Calculated properties

r2SCAN+rVV10 gives a surface Si atom (bonded to 2 O and C, and to O of the adsorbate; 1.8 Å below the adsorbate-free surface's top heavy atom) beside reacted acetic acid (turned into C3H7O2 (with CH3 from the slab, on Si)) on amorphous SiO2 with 4.1 Si-CH3 per nm² (coverage 0.69 per nm²) (remark: one small patch, and a learned potential made the glass; other products may be lower) a Si-O bond distance of 1.64 angstrom, a Si-C bond distance of 1.84 angstrom and a bond length between surface Si and adsorbate O of 1.62 angstrom. r2SCAN+rVV10 gives a Si atom (bonded to O and 3 C) of intact adsorbed SiMe3(OMe) on p(2×2)-O/Ir(111) (0.25 ML, fcc hollow) (adsorption density 0.98 nm⁻²) (remark: a bond of the surface opens) a Si-O bond distance of 1.70 angstrom, a smallest bonded Si–C distance of 1.85 angstrom, a longest Si–C bond length of 1.87 angstrom and a perpendicular height above the outermost heavy atom of the adsorbate-free substrate of 2.3 angstrom.